reaction Ru(EtCp)(dmpd)* → Ru(dmpd)* + (EtCp)* on Ru(0001) precovered with 10.1 H per nm², 1.59 nm² cell, dmpd: 2,4-dimethylpentadienyl; harmonic transition-state theory on r2SCAN+rVV10//rev-vdW-DF2 (remark: the same calculation in rev-vdW-DF2 missed its lab check on clean surfaces' barriers; the layer rearranges into a higher form than its reference, and a lower one may exist; the search may have missed a lower arrangement of the layer; DFT didn't follow the whole path; the saddle is mainly another motion than the bond's breaking; may be too fast, as any rise to the separated fragments isn't counted); decadic logarithm of the forward rate coefficient in s⁻¹ at 200 °C: -3.0; decadic logarithm of the forward rate coefficient in s⁻¹ at 300 °C: -0.2; decadic logarithm of the forward rate coefficient in s⁻¹ at 400 °C: 1.7
elementary step MoO2(CH3)I* + H* → MoO2I* + CH4* on Mo(110); harmonic transition-state theory on optB88-vdW//rev-vdW-DF2 (remark: the same calculation in rev-vdW-DF2 missed its lab check on barriers; the saddle is only one stage's, and another may be higher; DFT didn't follow the whole path); log10 of the forward reaction rate per site in s⁻¹ at unit coverages and 200 °C: 6.6; log10 of the forward reaction rate per site in s⁻¹ at unit coverages and 300 °C: 7.9; log10 of the forward reaction rate per site in s⁻¹ at unit coverages and 400 °C: 8.9